DFT results

When ordered CdGe0.5Si0.5N2 (Pc) is calculated with DFT-HSE06, the computed band gap is 2.60 eV.
We ran DFT-HSE06 on spinel Lu2MgS4 and found that its computed band gap is 2.88 eV.
When Cs2GeTe3 (C2/m) is calculated with DFT-HSE06, the computed band gap is 1.56 eV.
When ZrCo4Zn (F-43m) is calculated with DFT-r2SCAN, the computed band gap is 0.00 eV.
When NaYO2 (P63/mmc) is calculated with DFT-HSE06, the computed band gap is 5.51 eV.
When Li6Ba8Mg2NF23 (I4/mmm) is calculated with DFT-r2SCAN, the computed band gap is 2.88 eV.
When Na2TeO3 (P21/c) is calculated with DFT-HSE06, the computed band gap is 4.34 eV.
When BiZnNbO6 (P-421m) is calculated with DFT-HSE06, the computed band gap is 1.58 eV.
When KMo2O5 (Immm) is calculated with r²SCANh, the computed band gap is 0.00 eV.
We ran DFT-HSE06 on ZnHfN2 (P3m1) and found that its computed band gap is 3.37 eV.
When MgGaS2Cl (P-3m1) is calculated with DFT-HSE06, the computed band gap is 2.71 eV.
We ran DFT-HSE06 on TiSi2O6 (C2/c) and found that its computed band gap is 5.22 eV.
When SrPbTe2 (P-3m1) is calculated with DFT-HSE06, the computed band gap is 1.60 eV.
We ran DFT-HSE06 on LiMgAl2SbTe3 (Cm) and found that its computed band gap is 2.13 eV.
We ran DD-r²SCANH with spin-orbit coupling on GeS (P21/m) and found that its computed band gap is 1.13 eV. In experiments on GeS (orthorhombic), the band gap is 1.6 eV (indirect).
When ScAlO3 perovskite is calculated with DFT-HSE06, the computed band gap is 6.57 eV.